Calculations on Fe5O8 in P-1 (double counting: following, bands: pbesol, kelvin: 600) with PBEsol+DMFT at 600 K yield a magnetic ions' share of the states at the poorer edge of that gap of 13 %. Calculations on Mo4O3(PO4)2 in No. 2 with r2SCAN+U yield a formation energy of -2.2 eV/atom. Calculations on BiSc3O6 in P21/c with r2SCAN+rVV10 yield a calculated least direct gap of 3.83 eV. Calculations on La2MgSiO6 in R-3 with r2SCAN yield a magnetic moment of 0.0 μB/atom. With r2SCAN+rVV10, we obtain for NbFeNiAs in P42/mmc a largest atomic moment of 2.69 μB, a magnetisation of 0.00 T, a size of the spin polarisation at Fermi level of 0.00 % and a lead of parallel spins over the best other order of -75 meV per magnetic atom. With r2SCAN, we obtain for the (01-12) surface of W3B in R-3c a surface energy of 2.9 J/m2. In experiments on Sb2O5 (phase not stated), the band gap is 3.0 eV (anodic passive film on the metal). Calculations on Sb2O5 (antimony pentoxide) in No. 15 with r2SCAN yield a calculated band gap of 1.4 eV. With r2SCAN+rVV10, we obtain for SiTe3 in No. 146 a magnetic moment of 0.0 μB/atom. In experiments on NaI (Fm-3m), the band gap is 5.9 eV. With HSE06, we obtain for NaI in P63/mmc a calculated least direct gap of 4.61 eV. With r2SCAN, we obtain for GaTaO2 in Cmcm a density of 7.85 g/cm³, an energy above competing phases of 45 meV/atom, a cohesive energy of 6.28 eV/atom and a states at Fermi level of 0.08 per eV per atom. With r2SCAN, we obtain for ScMo2N3 in P63/mcm a density of 7.51 g/cm³, an energy above competing phases of 176 meV/atom, a cohesive energy of 5.86 eV/atom and a states at Fermi level of 0.26 per eV per atom. Calculations on YCo3Ti2N4 in P21/m with r2SCAN yield a volume of 11 Å³/atom.